Formula & Space group & Case & Functional & Remark & Result \\
\hline
CoPt$_2$Pd & #166 & (11$\bar{2}$0) facet, film thickness 4.1 Å & PBEsol+SOC & - & magnetization M 0.78 μB/atom \\
SrZnAsF & - & thin film exposing the (100) face, around 8 angstroms thick, outermost arsenic swapped out for bismuth & DFT (PBEsol) & - & CBM depth below vacuum 2.75 eV \\
half-Heusler VRuSb & #216 & (110) facet, film thickness 12.7 Å & DFT-LDA & doubtful: it includes the strain energy of another functional's geometry & surface energy σ 2.02 J/m^2 \\
V$_2$RhPd$_2$ & #139 & - & DFT (PBEsol) & - & electronic density of states near the Fermi level (within about 0.2 eV) 0.755 states/eV per atom; shear modulus (VRH average) 101.2 GPa; Young's modulus E in the Hill approximation 264.8 GPa; stiffness matrix element C11 426.6 GPa; stiffness matrix element C12 104.9 GPa; stiffness matrix element C13 160.6 GPa \\
LiInF$_3$ & - & thin film exposing the (001) face, roughly 13 angstroms thick, using the ordered phase's crystallographic axes, outermost indium atoms replaced by aluminum & r2SCAN meta-GGA & - & electronic density of states near the Fermi level (within about 0.2 eV) 0.361 states/eV per atom \\
RbAgO2 & C2/c & P substituting for O, 1 in 16 & r²SCAN+D4 & - & total spin moment per cell 1 Bohr magnetons; largest local magnetic moment (spin contribution) 0.457 Bohr magnetons \\
Ni4Au2CuAg2 & C2/m & - & MACE-MPA-0 (machine-learned potential) & - & shear sound speed (polycrystalline) 1.889 km s⁻¹; θ$_D$^el 261.0 K \\
Co8AlB3 & P422 & - & DFT (PBEsol) & - & magnetization M 0.62 μB/atom \\
MgScRhZn & F-43m & - & vdW-DF-cx & - & electronic density of states near the Fermi level (within about 0.4 eV) 0.618 states/eV per atom \\
Ca$_4$Ag$_2$InGa & #166 & Zn replacing Ga, 1-in-4 replacement & DFT (PBEsol) & - & ΔE$_{sub}$ 0.47 eV \\
Ga$_5$AlN$_3$As$_3$ & #157 & - & HISS & - & theoretical bandgap 0.00 eV \\
Cs2RbFeF6 & Fm-3m & (110) surface, 13.0 Å film & EV93 & - & largest local magnetic moment (spin contribution) 4.196 Bohr magnetons \\